Task: estimate the optB88-vdW//r²SCAN+rVV10 result for the reaction [C2H6N]* + Hf(MeCp)2Me(OMe) → Me* + [C2H6N]Hf(MeCp)2(OMe) (Hf(MeCp)2Me(OMe) = methoxo(methyl)bis(methylcyclopentadienyl)hafnium) at a full inhibitor layer of bis(dimethylamino)dimethylsilane (bound by SiMe2(NMe2)2 → SiC4H12N* + C2H6N*; 1.3 per nm²) on bare W(110) (1.48 nm² cell) (remark: not checked against measurements; from a constrained structure, not a true saddle).
Answer: ΔE_TS (vs. separated reactants) 1.71 eV and reaction barrier from the adsorbed state 2.67 eV

Task: estimate the optB88-vdW//r²SCAN+rVV10 result for the reaction Ru(C6H6)(chd) → C12H13Ru* + H* (by C-H scission; Ru(C6H6)(chd) = (benzene)(1,3-cyclohexadiene)ruthenium) at a full inhibitor layer of acetylacetone (enol) (bound by Hacac → C5H7O2* + ½ H2; 2.5 per nm²) on clean ruthenium (0001) surface (supercell area of 1.57 nm²) (remark: not checked against measurements; an unconfirmed saddle; the inhibitors move aside, over an unknown barrier).
Answer: ΔE_TS (vs. separated reactants) 0.15 eV, reaction barrier from the adsorbed state 1.17 eV and inhibitor-induced shift in transition-state energy (inhibited minus uninhibited surface, each at its best site) 2.61 eV

Task: estimate the r²SCAN+rVV10 result for the reaction [C4H10O3P]* + Ru(tmm)(CO)3 → [C4H10O3P]Ru(tmm)(CO)2* + CO (Ru(tmm)(CO)3 = tricarbonyl(trimethylenemethane)ruthenium) at a full inhibitor layer of butylphosphonic acid (bound by BuPO3H2 + OH* → PC4H10O3* + H2O; 3.4 per nm²), less one molecule per cell, on amorphous SiO2 with 4.1 OH per nm² (1.45 nm² cell) (remark: not checked against measurements; an unconfirmed saddle; one patch of a glass that a learned potential made; the slab has a lower form).
Answer: ΔE_TS (vs. separated reactants) 1.03 eV and reaction barrier from the adsorbed state 1.74 eV

Q: What does r²SCAN+rVV10 give for the reaction Ru(EtCp)2 → C14H17Ru* + H* (by C-H scission; Ru(EtCp)2 = bis(ethylcyclopentadienyl)ruthenium) at a full inhibitor layer of 2,2,6,6-tetramethyl-3,5-heptanedione (enol) (bound by Hthd → C11H19O2* + ½ H2; 1.3 per nm²), less one molecule per cell, on bare Cu(111) (1.48 nm² cell) (remark: not checked against measurements; an unconfirmed saddle; the inhibitors move aside, over an unknown barrier)?
A: The ΔE_TS (vs. separated reactants) is 0.34 eV, the reaction barrier from the adsorbed state is 1.52 eV and the inhibitor-induced shift in transition-state energy (inhibited minus uninhibited surface, each at its best site) is 0.38 eV.

Q: What does HSE06-D3(BJ)//r²SCAN+rVV10 with a ωB97M-V cluster correction give for the etch step (*N)ZrF3 + HF(g) → *NH + ZrF4(g) (HF breaking the last Zr-N back bond; once the site has reacted with 2 HF; Zr in place of the reacting Si atom; the site also has a dative bond to *NH2) on β-Si3N4(0001) with 6.0 NH2 and 6.0 NH per nm² (1.50 nm² cell) (remark: r2SCAN+rVV10 missed its lab check on barriers)?
A: The transition state energy E_TS referenced to the free reactants is 0.38 eV, the reverse barrier height measured from the adsorbed product state is 1.91 eV and the effective barrier (largest energy rise from an earlier to a later state along the pathway, including desorption) is 2.05 eV.

Task: estimate the optB88-vdW//r²SCAN+rVV10 result for the reaction Hf(MeCp)2Me2 → Hf(MeCp)2Me* + Me* (Hf(MeCp)2Me2 = dimethylbis(methylcyclopentadienyl)hafnium) on amorphous HfO2 with 6.7 OH per nm² (1.19 nm² cell) (remark: r2SCAN+rVV10 missed its lab check on barriers; a lower path may exist; one patch of a glass that a learned potential made; other bonds change too).
Answer: ΔE_TS (vs. separated reactants) 0.04 eV

Task: estimate the r²SCAN on r²SCAN+rVV10 geometries result for the reaction Si-CH3 + H2 → Si-H + CH4 of one molecule with one Si-CH3 bond in amorphous Si36N22C28H54 (SiCN:H, [H] = 39 at.%) (one representative site: d(Si–C) = 1.88 Å, attacked Si neighbors 4 C, leaving C neighbors 3 H + 1 Si, ∠Si–C–X = 107°, 113°, 115° from this bond) (remark: barely checked against measurements; the glass is a bond-switching model; other bonds change too; probably about 0.2 eV too low, to judge by coupled cluster on molecules).
Answer: transition state energy E_TS (referenced to the free gas and pristine glass) 3.02 eV and E_a (from the molecule's lowest state next to the bond) 3.05 eV

Q: What does rev-vdW-DF2//r²SCAN+rVV10 give for the reaction MoF6 → MoF5* + F* at a full inhibitor layer of butylphosphonic acid (bound by BuPO3H2 → PC4H10O3* + ½ H2; 5.6 per nm²) on clean TiN(100) (supercell area of 1.78 nm²) (remark: not checked against measurements; from a constrained structure, not a true saddle; its electronic state is in doubt)?
A: The ΔE_TS (vs. separated reactants) is 5.82 eV and the inhibitor-induced shift in transition-state energy (inhibited minus uninhibited surface, each at its best site) is 9.44 eV.

Q: What does optB88-vdW//r²SCAN+rVV10 give for the reaction Mo(CO)6 → Mo(CO)5* + CO at a full inhibitor layer of HCOOH (bound by HCOOH + OH* → CHO2* + H2O; 4.5 per nm²) on a-Al2O3 (7.2 OH/nm²) (supercell area of 1.11 nm²) (remark: not checked against measurements; from a constrained structure, not a true saddle; one patch of a glass that a learned potential made; the slab has a lower form)?
A: The ΔE_TS (vs. separated reactants) is 1.72 eV and the reaction barrier from the adsorbed state is 2.47 eV.